First-principles data

Formula & Space group & Method & Energy relative to competing phases [meV/atom] & Fermi-level density of states [per eV per atom] \\
\hline
MgHf3Mo & P3 & r²SCAN & 26 & 0.56 \\